{"compound": "beta-N4Si3", "system": "Se substituting for N, charge -2, spin 1/2, on the N site with 3 Si at a mean 1.74 Å, about C1 symmetry, nucleus: Si with 3 N at 1.79 to 1.86 Å, 1 Se at 2.36 Å and 1 Si at 2.45 Å, 2.99 Å from the atom with the most spin", "method": "hybrid DFT (HSE06)", "remark": "this charge is never the stable one; the isotropic part lacks core polarization", "isotropic ²⁹Si hyperfine coupling a [MHz]": -126, "axial ²⁹Si hyperfine coupling b (A∥ = a + 2b) [MHz]": -10.0}
{"compound": "Al(N(CH3)2)3 on Al-terminated Ni2Al3(10-11)", "method": "detailed balance with unit sticking on RPBE//rev-vdW-DF2", "remark": "the same calculation in rev-vdW-DF2 missed its lab check on binding energies", "log10 of the desorption rate constant in s⁻¹ (200 °C)": 3.2, "log10 of the desorption rate constant in s⁻¹ (300 °C)": 6.0, "log10 of the desorption rate constant in s⁻¹ (400 °C)": 7.9}
{"compound": "adsorbed O3 on clean ZrN(100)", "system": "molecular adsorbate, areal density 0.73 nm⁻²", "method": "vdW-DF2", "remark": "at best metastable, as a reacted form is lower in r2SCAN+rVV10", "shortest bond from adsorbate O to surface Zr [Å]": 2.30}
{"compound": "AlH(CH3)2 on the Al-terminated (110) surface of Al3Ta precovered with 7.2 Br/nm²", "system": "slab cell with a surface area of 1.4 nm²", "method": "rev-vdW-DF2", "remark": "this method missed its lab check on clean surfaces; the surface itself rearranges; the layer rearranges into a lower form than its reference; may include a further rebuilding of the surface; it binds differently on the clean surface", "change in adsorption energy from the clean surface (positive if weaker) [eV]": 0.61}
{"compound": "reaction C2H4* → 2 CH2* on Si-terminated PtSi(011) (axes b < a < c) precovered with 15.8 Si per nm²", "system": "slab cell with a surface area of 1.58 nm²", "method": "harmonic transition-state theory on r2SCAN+rVV10//rev-vdW-DF2", "remark": "the same calculation in rev-vdW-DF2 missed its lab check on clean surfaces' barriers; the barrier may be too high, as the path starts above the reactants' lowest state; the surface itself rearranges; the search may have missed a lower arrangement of the layer", "log10 of the backward rate constant in s⁻¹ (300 °C, per site at unit coverages)": -8.9, "log10 of the reaction probability per collision from the gas (300 °C)": -8.5}
{"compound": "gaseous Se(NEt2)(OH)", "system": "name: (diethylamido)(hydroxo)selenium", "method": "PBE0-D3(BJ)//ωB97X-D3(BJ)", "remark": "not checked against measurements; the ion is at best metastable", "adiabatic ionization energy [eV]": 7.41}
{"compound": "perovskite SrZrO3 with 1 Y for Zr and 1 Nb for Zr in 8 formula units", "system": "lowest arrangement found, stress-free, space group P-1, pseudocubic axes a ≤ b ≤ c, single domain at 0 K and fixed strain", "method": "DFT (LDA)", "remark": "not checked against measurements", "permittivity between fields of ±1 MV/cm (along a)": 48.8, "polarization induced by 1 MV/cm (along a) [μC/cm²]": 4.24, "energy density stored at 1 MV/cm (along a) [J/cm³]": 2.10}
{"compound": "H interstitial defect near the SiO2–GaN(1-100) interface", "system": "2.1 Å into the amorphous SiO2 from interface 1, bonded to 1 O at charge +1, bonded to 1 Ga at charge -1, Fermi level at the VBM of GaN, against H2 molecules", "method": "HISS", "remark": "one site in one model; the H stays a proton, with its electrons on the stack's own atoms; not checked against measurements", "formation energy (charge 0) [eV]": 1.16}